DFT results

PbBi2S4 (space group R-3m) by HISS+SOC -> calculated energy gap 0.85 eV